Computed values

GaAlAs<sub>2</sub> in the P-4m2 structure with 6.25% C occupancy of the As sublattice (1.4×10²¹ cm⁻³) (ordered alloy, periodically repeated neutral dopants, lattice constants fixed at the undoped r2SCAN values, no SOC) was studied in TASK on r²SCAN geometries (remark: not checked against measurements), where its shift of the valence band edge on doping (aligned at the host's cores) equals 0.098 eV, its spectral weight kept by the valence band edge equals 96 %, its share of the valence band edge on C equals 3.3 %, its shift of the conduction band edge on doping (aligned at the host's cores) equals 0.024 eV, its spectral weight kept by the conduction band edge equals 96 % and its share of the conduction band edge on C equals 2.0 %. Within r²SCAN, Zn<sub>2</sub>SnO<sub>4</sub> (P<sub>4122</sub>) with 12.5% of the Sn sites occupied by Hf (1.5×10²¹ cm⁻³) (periodic neutral impurities, r2SCAN lattice of the undoped host, spin-orbit coupling neglected) (remark: not checked against measurements) is found to have a shift of the valence band edge on doping (aligned at the host's cores) of -0.011 eV, a spectral weight kept by the valence band edge of 99 %, a share of the valence band edge on Hf of 0.1 %, a shift of the conduction band edge on doping (aligned at the host's cores) of 0.151 eV, a spectral weight kept by the conduction band edge of 96 % and a share of the conduction band edge on Hf of 1.0 %. Within LAK on r²SCAN geometries, chlorine-doped CdTe (F-43m) with a dopant concentration of 2.3×10²⁰ atoms/cm³ (1.56% of the tellurium replaced) (periodically arranged neutral impurities, cell dimensions from r2SCAN+rVV10 for the undoped crystal, no spin-orbit interaction) (remark: not checked against measurements) is found to have a shift of the valence band edge on doping (aligned at the host's cores) of -0.026 eV, a spectral weight kept by the valence band edge of 96 %, a share of the valence band edge on Cl of 0.1 %, a shift of the conduction band edge on doping (aligned at the host's cores) of -0.095 eV, a spectral weight kept by the conduction band edge of 94 % and a share of the conduction band edge on Cl of 1.0 %. fluorine-doped cubic SrTiO<sub>3</sub> (space group Pm-3m), 1.23% O-site substitution, 6.2×10²⁰ cm⁻³ (periodic neutral impurities, r2SCAN lattice of the undoped host, spin-orbit coupling neglected) was studied in LAK on r²SCAN geometries (remark: not checked against measurements; forms that distort the whole host were lower), where its shift of the valence band edge on doping (aligned at the host's cores) equals -0.037 eV, its spectral weight kept by the valence band edge equals 98 %, its share of the valence band edge on F equals 0.1 %, its shift of the conduction band edge on doping (aligned at the host's cores) equals 0.042 eV, its spectral weight kept by the conduction band edge equals 99 % and its share of the conduction band edge on F equals 0.0 %. Within TASK on r²SCAN geometries, GaAlAs<sub>2</sub> in the P-4m2 structure with 6.25% S occupancy of the As sublattice (1.4×10²¹ cm⁻³) (ordered alloy, periodically repeated neutral dopants, lattice constants fixed at the undoped r2SCAN values, no SOC) (remark: not checked against measurements) is found to have a shift of the valence band edge on doping (aligned at the host's cores) of -0.134 eV, a spectral weight kept by the valence band edge of 94 %, a share of the valence band edge on S of 1.9 %, a shift of the conduction band edge on doping (aligned at the host's cores) of -0.165 eV, a spectral weight kept by the conduction band edge of 96 % and a share of the conduction band edge on S of 3.3 %. Within r²SCAN on r²SCAN+rVV10 geometries, 2H-WS2 (P63/mmc) with N on 1% of the S sites (3.7×10²⁰ cm⁻³) (bulk layered crystal, periodic array of neutral dopants, at the undoped r2SCAN+rVV10 lattice, no spin-orbit coupling) (remark: not checked against measurements) is found to have a shift of the valence band edge on doping (aligned at the host's cores) of 0.103 eV, a spectral weight kept by the valence band edge of 86 %, a share of the valence band edge on N of 3.8 %, a shift of the conduction band edge on doping (aligned at the host's cores) of 0.030 eV, a spectral weight kept by the conduction band edge of 97 % and a share of the conduction band edge on N of 0.1 %. Within HSE06 on r²SCAN geometries, wurtzite CdS (P63mc) with Al on 2.78% of the Cd sites (5.5×10²⁰ cm⁻³) (periodic array of neutral dopants, at the undoped r2SCAN+rVV10 lattice, no spin-orbit coupling) (remark: not checked against measurements) is found to have a shift of the valence band edge on doping (aligned at the host's cores) of -0.042 eV, a spectral weight kept by the valence band edge of 92 %, a share of the valence band edge on Al of 0.1 %, a shift of the conduction band edge on doping (aligned at the host's cores) of -0.118 eV, a spectral weight kept by the conduction band edge of 99 % and a share of the conduction band edge on Al of 1.2 %. Within TASK on r²SCAN geometries, germanium-doped AlP (F-43m) with a dopant concentration of 7.6×10²⁰ atoms/cm³ (3.12% of the aluminum replaced) (periodic neutral impurities, r2SCAN lattice of the undoped host, spin-orbit coupling neglected) (remark: not checked against measurements; dopant states pin the Fermi level, so the carrier count is an estimate) is found to have a shift of the valence band edge on doping (aligned at the host's cores) of -0.018 eV, a spectral weight kept by the valence band edge of 100 %, a share of the valence band edge on Ge of 0.5 %, a spin splitting of the valence band edge (minority minus majority) of 0.012 eV, a shift of the conduction band edge on doping (aligned at the host's cores) of -0.037 eV and a spectral weight kept by the conduction band edge of 99 %. cadmium-doped InSb (F-43m) with a dopant concentration of 4.5×10²⁰ atoms/cm³ (3.12% of the indium replaced) (periodically arranged neutral impurities, cell dimensions from r2SCAN+rVV10 for the undoped crystal, no spin-orbit interaction) was studied in HSE06 on r²SCAN geometries (remark: not checked against measurements), where its shift of the valence band edge on doping (aligned at the host's cores) equals 0.073 eV, its spectral weight kept by the valence band edge equals 99 %, its share of the valence band edge on Cd equals 1.1 %, its shift of the conduction band edge on doping (aligned at the host's cores) equals 0.065 eV, its spectral weight kept by the conduction band edge equals 98 % and its share of the conduction band edge on Cd equals 0.9 %. InN (hexagonal, P63mc) with 6.25% Te occupancy on the N site (2.0×10²¹ cm⁻³) (periodic neutral impurities, r2SCAN lattice of the undoped host, spin-orbit coupling neglected) was studied in LAK on r²SCAN geometries (remark: not checked against measurements), where its shift of the valence band edge on doping (aligned at the host's cores) equals 0.179 eV, its spectral weight kept by the valence band edge equals 60 %, its share of the valence band edge on Te equals 24 %, its shift of the conduction band edge on doping (aligned at the host's cores) equals -0.067 eV, its spectral weight kept by the conduction band edge equals 88 % and its share of the conduction band edge on Te equals 1.4 %. cubic SrTiO<sub>3</sub> (Pm-3m) doped with Si on 6.25% of the Ti sites (1.0×10²¹ cm⁻³) (periodic neutral impurities, r2SCAN lattice of the undoped host, spin-orbit coupling neglected) was studied in LAK on r²SCAN geometries (remark: not checked against measurements), where its shift of the valence band edge on doping (aligned at the host's cores) equals 0.063 eV, its spectral weight kept by the valence band edge equals 98 %, its share of the valence band edge on Si equals 0.0 %, its shift of the conduction band edge on doping (aligned at the host's cores) equals 0.025 eV, its spectral weight kept by the conduction band edge equals 90 % and its share of the conduction band edge on Si equals 0.1 %. Cl_S-doped wurtzite CdS (P63mc, 2.78% of S sites, 5.5×10²⁰ cm⁻³) (periodically arranged neutral impurities, cell dimensions from r2SCAN+rVV10 for the undoped crystal, no spin-orbit interaction) was studied in TASK on r²SCAN geometries (remark: not checked against measurements), where its shift of the valence band edge on doping (aligned at the host's cores) equals -0.027 eV, its spectral weight kept by the valence band edge equals 94 %, its share of the valence band edge on Cl equals 0.2 %, its shift of the conduction band edge on doping (aligned at the host's cores) equals -0.087 eV, its spectral weight kept by the conduction band edge equals 99 % and its share of the conduction band edge on Cl equals 0.9 %.